vanadium hemicarbide (P3̄m1), with the lattice vectors of Ta₂C / r2SCAN meta-GGA / lowest Γ-point phonon frequency excluding acoustic modes (imaginary reported as negative): 161.4 cm⁻¹
Mg₂B₃ (C2/m) / DFT (PBEsol) / lowest Γ-point phonon frequency excluding acoustic modes (imaginary reported as negative): -94.67 cm⁻¹
Mg2Be2Zn3S7 (Cm) / MACE-MPA-0 (machine-learned potential) / lowest Γ-point phonon frequency excluding acoustic modes (imaginary reported as negative): 52.93 cm⁻¹
RuFe3Ga4 (P4/mmm) / PET-OMat-S (machine-learned potential) / lowest Γ-point phonon frequency excluding acoustic modes (imaginary reported as negative): 66.50 cm⁻¹